We ran DD-RSH-CAM on P on Hf's site in HfZrO4 (P21) (an ordered alloy) and found that its distance from the P atom to its nearest neighbour, O (charge +1) is 1.53 Å, its displacement of the P atom from the lattice site (charge +1) is 0.69 Å, its distance from the P atom to its nearest neighbour, O (charge -1) is 1.62 Å and its displacement of the P atom from the lattice site (charge -1) is 0.62 Å. When a P-for-O substitution (PO) in anatase TiO₂ is calculated with HSE06 (remark: this charge state isn't settled), the distance from the P atom to its nearest neighbour, O (charge +7) is 1.58 Å, the displacement of the P atom from the lattice site (charge +7) is 1.87 Å, the distance from the P atom to its nearest neighbour, O (charge +5) is 1.56 Å, the displacement of the P atom from the lattice site (charge +5) is 1.44 Å, the distance from the P atom to its nearest neighbour, Ti (charge -1) is 2.26 Å and the displacement of the P atom from the lattice site (charge -1) is 0.76 Å.